First-principles data

SevenNet-l3i5 (machine-learned potential) gives CrMnPt4Al2 in P4/mmm (remark: not the ground state) a shear modulus (Hill average) of 44.20 GPa, a Young's modulus (Hill average) of 122.9 GPa, an elastic constant C11 of 218.1 GPa, an elastic constant C12 of 154.9 GPa, an elastic constant C13 of 172.1 GPa and an elastic constant C33 of 278.2 GPa.
HSE06 gives CuCdAlSe3 in Cm a theoretical smallest direct gap of 1.388 eV.
r2SCAN+rVV10 predicts that MnGeO₂ in Cmc2₁ (under biaxial strain of +2% in the (010) plane) has a longest distance from Ge to its first shell of neighbours of 1.917 Å and a strain normal to the (010) plane of -2.059 %.
HSE06 gives NaAuCl4 in C2/c a theoretical band gap of 2.91 eV.
PBEsol predicts that ZrPt₂ in Immm has a density of states within about 0.2 eV of the Fermi level of 0.604 states/eV per atom, a mean Fermi velocity of 3.752 10⁵ m/s, a shear modulus (Hill average) of 46.74 GPa, a Young's modulus (Hill average) of 130.4 GPa and a Poisson's ratio (Hill average) of 0.395.
SevenNet-l3i5 (machine-learned potential) predicts that Sc6SeTe8 in P3m1 (remark: doubtful: it includes the strain energy of another functional's geometry) has a formation energy of -1.24 eV/atom.
HSE06 gives ScTe in P63/mmc (+0.75% biaxial strain in the (10-10) plane) a density of states within about 0.2 eV of the Fermi level of 0.434 states/eV per atom, an energy relative to the unstrained cell of 0.941 meV/atom and a mean in-plane stress, positive in tension of 0.791 GPa.
TASK predicts that PuSe2 in P4/nmm (+0.5% biaxial strain in the (001) plane) has a magnetic moment of 1.66 μB/atom.
PBEsol predicts that ZrTiPd₂Cu₂Al₂ in P4̄m2 (+2.25% strain applied along the [001] axis) has a density of states within about 0.2 eV of the Fermi level of 0.459 states/eV per atom, an energy relative to the unstrained cell of 1.593 meV/atom and a uniaxial stress, positive in tension of 1.452 GPa.
PET-OMat-S (machine-learned potential) predicts that Cr3Co4Si in I4/mmm has a bulk modulus of 205 GPa.
PET-MAD-S 1.6 (machine-learned potential) predicts that Y4GeBiSe2 in Imma (-3% biaxial strain in the (001) plane, other dimensions held) has an energy relative to the unstrained cell of 27.67 meV/atom and a mean in-plane stress, positive in tension of -6.151 GPa.
PBEsol predicts that SrCaF₄ in P4/mmm (under biaxial strain of -3% in the (001) plane) has a volume of 14.0 Å³/atom.
HSE06 gives cobalt disilicide in P6/mmm a theoretical band gap of 0.00 eV.
PBEsol predicts that HfZrTi₂As₂ in Cmmm has a longitudinal speed of sound in a polycrystal of 5.502 km/s, a transverse speed of sound in a polycrystal of 3.023 km/s and an elastic Debye temperature of 390.0 K.
HSE06 gives PdAgZnAl in P4₂/mmc (remark: doubtful) a density of states within about 0.4 eV of the Fermi level of 0.203 states/eV per atom.
r2SCAN predicts that La₂Pt₃Hg₃ in Amm2 ((001) biaxial strain, ε∥ = -2.4%, ε⊥ = 0) has a mean distance to the nearest neighbour of 2.858 Å, a shortest distance from Pt to its first shell of neighbours of 2.783 Å and a longest distance from Pt to its first shell of neighbours of 3.109 Å.
PBEsol predicts that KIrO₂ in P3̄m1 (remark: doubtful) has an electron effective mass of 0.92 m_e.
PBEsol gives Sr₂CdPBi in Cmc2₁ a formation energy of -0.81 eV/atom.
r2SCAN+D3(BJ) predicts that Zr₄S₅Te₃ in Pm has a mean distance from the Zr site to its 6 nearest neighbours of 2.691 Å.
MACE-MPA-0 (machine-learned potential) predicts that WGeO₄ in P4̄2₁m has a lowest optical phonon at the zone centre (negative if imaginary) of 113.0 cm⁻¹.
MACE-MPA-0 (machine-learned potential) predicts that Ni₆Al₅Sn in Cmmm has a formation energy of -0.52 eV/atom.
PET-OMat-S (machine-learned potential) gives Lu₂GaSi₂ in Immm a volume of 19.3 Å³/atom.
PBEsol gives Sr₃TiFe₂O₉ in P4/mmm (-0.8% strain applied along the [110] axis) a magnetic moment of 0.44 μB/atom.
EAM (force field) predicts that CoNiAl2 in Fm-3m has a volume of 13.2 Å³/atom.